[DFT (r2SCAN)] MgAuZn2 (space group Pmmn, #59): size of the Zn NMR quadrupolar coupling CQ = 3.08 MHz, position of the highest-frequency peak in the zinc NQR spectrum = 0.817 MHz
[r2SCAN+U+rVV10] CsRbFeBr4 (space group P-1, #2): average volume per atom = 35.6 Å3/atom
[r2SCAN+rVV10] La6Ir2AuTe3 (space group C2/m, #12): La 5d orbital occupancy per atom = 2.0, centre of gravity of the occupied La 5d states with respect to the Fermi energy = -2.58 eV, La 4f orbital occupancy per atom = 0.2, centre of gravity of the occupied La 4f states with respect to the Fermi energy = -2.18 eV, Ir 5d orbital occupancy per atom = 8.0, centre of gravity of the occupied Ir 5d states with respect to the Fermi energy = -2.59 eV
[r2SCAN+rVV10 shifted to the HSE06 gap] Ba3P2 (space group P-3m1): calculated absorption threshold measured from the band-gap energy = 0.27 eV, direct absorption edge (α = 10 μm⁻¹) = 1.89 eV, α at 589 nm (direct transitions only) = 14 per μm, ideal solar cell efficiency for a 0.5 μm thick absorber with direct absorption only = 21.0 %